## KH8N3 [C222_1], neutral potassium vacancy defect (Vac_K), 48-atom cell
MGGAC results
total magnetization of the cell: 1 μ_B
highest spin magnetic moment among all atomic sites: 0.205 μ_B

## Na2LiIrCl6 [R3], sodium-site mercury (Hg_Na) (site 1 of 2), 1 in 8
LDA results
total magnetization of the cell: 0.942 μ_B
highest spin magnetic moment among all atomic sites: 0.266 μ_B

## monoclinic Rb2KYF6, neutral potassium interstitial (K_i), 40-atom cell
HSE06 results
remark: doubtful
total magnetization of the cell: 0.000 μ_B
highest spin magnetic moment among all atomic sites: 0.000 μ_B

## ZnTiF6 [Fm-3m], neutral titanium interstitial (Ti_i), 32-atom cell
LDA results
total magnetization of the cell: 4 μ_B
highest spin magnetic moment among all atomic sites: 1.465 μ_B

## Cs4Cu2SbBi [Amm2], copper-site zinc (Zn_Cu), 1 in 8
r2SCAN results
total magnetization of the cell: 1 μ_B
highest spin magnetic moment among all atomic sites: 0.090 μ_B

## ordered Cd0.5Hg0.25Zn0.25S [P1], neutral mercury vacancy defect (Vac_Hg), 32-atom cell
r2SCAN+rVV10 results
remark: doubtful: the moment doesn't fit the electron count, so bands are partly filled on this k-mesh
total magnetization of the cell: 1.253 μ_B
highest spin magnetic moment among all atomic sites: 0.153 μ_B

## Ca2AlGeAs [P-1], arsenic-site lead (Pb_As), 1 in 6
LDA results
remark: doubtful
total magnetization of the cell: 0.286 μ_B
highest spin magnetic moment among all atomic sites: 0.123 μ_B

## ordered K0.25Li0.75TaO3 [Im-3], tantalum-site germanium (Ge_Ta), 1 in 8
mTASK results
total magnetization of the cell: 1 μ_B
highest spin magnetic moment among all atomic sites: 0.127 μ_B

## Ga2AlAs2Sb [Pm], neutral As vacancy (site 4 of 4), 24-atom cell
optPBE-vdW results
remark: doubtful
total magnetization of the cell: 0.216 μ_B
highest spin magnetic moment among all atomic sites: 0.011 μ_B

## ordered Sr0.25Ca0.75O [Pm-3m], strontium-site lutetium (Lu_Sr), 1 in 4
MS-PBEl results
remark: doubtful: the moment doesn't fit the electron count, so bands are partly filled on this k-mesh
total magnetization of the cell: 0.778 μ_B
highest spin magnetic moment among all atomic sites: 0.035 μ_B

## VTaO4 [I4_1md], tantalum-site hafnium (Hf_Ta), 1 in 6
revM11 results
total magnetization of the cell: 11 μ_B
highest spin magnetic moment among all atomic sites: 1.888 μ_B

## YInO3 [P6_3cm], indium-site tellurium (Te_In), 1 in 6
PBEsol results
remark: doubtful
total magnetization of the cell: 0.500 μ_B
highest spin magnetic moment among all atomic sites: 0.077 μ_B

## kesterite Cu2ZnGeS4, germanium-site niobium (Nb_Ge), 1 in 4
PBEsol results
total magnetization of the cell: 0.926 μ_B
highest spin magnetic moment among all atomic sites: 0.613 μ_B

## ZrSe2 [P6_3mc], selenium-site antimony (Sb_Se) (site 2 of 2), 1 in 16
HSE06+D3(BJ) results
remark: doubtful
total magnetization of the cell: 0.000 μ_B
highest spin magnetic moment among all atomic sites: 0.001 μ_B

## ordered LaCd0.5Zn0.5AsO [P-4m2], neutral arsenic-on-zinc antisite (As_Zn), 32-atom cell
PBEsol results
remark: doubtful: the moment doesn't fit the electron count, so bands are partly filled on this k-mesh
total magnetization of the cell: 0.778 μ_B
highest spin magnetic moment among all atomic sites: 0.186 μ_B

## TlCdZrF7 [Cmcm], cadmium-site indium (In_Cd), 1 in 4
PBEsol results
total magnetization of the cell: 1 μ_B
highest spin magnetic moment among all atomic sites: 0.296 μ_B

## AgRhF4 [P2_1/c], neutral silver-on-rhodium antisite (Ag_Rh), 24-atom cell
PBEsol results
remark: doubtful: the moment doesn't fit the electron count, so bands are partly filled on this k-mesh
total magnetization of the cell: 0.750 μ_B
highest spin magnetic moment among all atomic sites: 0.124 μ_B

## CsNbP2O8 [C2/m], neutral phosphorus interstitial (P_i), 36-atom cell
PBEsol results
total magnetization of the cell: 1 μ_B
highest spin magnetic moment among all atomic sites: 0.233 μ_B

## Ba4SbBiO [I4mm], antimony-site tellurium (Te_Sb), 1 in 5
LDA results
remark: doubtful
total magnetization of the cell: 0.005 μ_B
highest spin magnetic moment among all atomic sites: 0.000 μ_B

## AgCu2BiF8 [I-4], neutral fluorine vacancy defect (Vac_F) (site 1 of 2), 24-atom cell
r2SCAN results
total magnetization of the cell: 3 μ_B
highest spin magnetic moment among all atomic sites: 0.666 μ_B

## ordered In0.125Ga0.25Al0.625N [P-4m2], neutral nitrogen vacancy defect (Vac_N) (next to 2 Al, 1 Ga and 1 In), 32-atom cell
PBEsol results
total magnetization of the cell: 0.939 μ_B
highest spin magnetic moment among all atomic sites: 0.051 μ_B

## Sr2HfPtO6 [C2/m], neutral strontium vacancy defect (Vac_Sr), 30-atom cell
MS0 results
remark: doubtful: the moment doesn't fit the electron count, so bands are partly filled on this k-mesh
total magnetization of the cell: 1.643 μ_B
highest spin magnetic moment among all atomic sites: 0.287 μ_B

## ScPbIO6 [P312], neutral interstitial hydrogen atom (H_i), 27-atom cell
LAK results
total magnetization of the cell: 1 μ_B
highest spin magnetic moment among all atomic sites: 0.167 μ_B

## RbCrCl3 [C2/c], neutral Cl vacancy (site 3 of 3), 40-atom cell
PBEsol results
remark: not the ground state
total magnetization of the cell: 33 μ_B
highest spin magnetic moment among all atomic sites: 3.735 μ_B